First-principles data

compound & case & method & remark & result \\
\hline
otherwise Cl-terminated Si(001)-(2×1) & reaction SiCl4(g) → SiCl3* + Cl* (dissociative adsorption) at the two atoms of one dimer (bare Si and bare Si), cell area 2.36 nm² & transition-state theory on r2SCAN+rVV10 & this method missed its lab check on barriers & log10(kf/s⁻¹) at 800 °C starting from the adsorbed pre-reaction complex 9.3; log10(kf/s⁻¹) at 1000 °C starting from the adsorbed pre-reaction complex 9.8 \\
unrelaxed (coherent) Si₀.₅Ge₀.₅(001)-(2×1) layer with the in-plane lattice of Si, −2.0% strain, H-terminated surface & reaction H* + H* → H2(g) (recombinative desorption) at the two atoms of one dimer (Ge-H and Ge-H), 2.36 nm² supercell & transition-state theory on r2SCAN+rVV10 & this method missed its lab check on barriers; a higher saddle may lie on the way; one random arrangement of the alloy; other bonds change too; the surface rearranged as it relaxed & log k (base 10, s⁻¹), 400 °C -2.5; log k (base 10, s⁻¹), 600 °C 1.2; log k (base 10, s⁻¹), 800 °C 3.6; log k (base 10, s⁻¹), 1000 °C 5.2 \\